Relaxed structures from a DFT study of the gas-phase protolysis MoCp2Cl2 + HCl → MoCpCl3 + CpH

They can include metastable forms and fragments. Learned potentials proposed many of the starting structures.

The reactants' complex (10 C, 3 Cl, 11 H and 1 Mo atoms, singlet), relaxed in ωB97X-D3(BJ):
25
pbc="F F F"
Mo 0.346 -0.35 -0.118
C -1.437 -1.748 -0.342
H -1.628 -2.569 0.346
C -1.878 -0.386 -0.216
H -2.507 0.011 0.576
C -1.413 0.361 -1.341
H -1.589 1.414 -1.55
C -0.734 -0.568 -2.186
H -0.211 -0.322 -3.107
C -0.766 -1.844 -1.588
H -0.264 -2.729 -1.969
C 0.836 -0.784 2.034
H 0.943 -1.81 2.379
C 1.878 0.044 1.496
H 2.902 -0.266 1.306
C 1.339 1.331 1.223
H 1.874 2.161 0.767
C -0.035 1.306 1.507
H -0.731 2.126 1.339
C -0.341 0.004 2.032
H -1.313 -0.324 2.393
Cl 1.937 -2.149 -0.523
Cl 1.84 0.818 -1.677
Cl 0.118 3.677 -1.26
H 0.834 2.596 -1.521
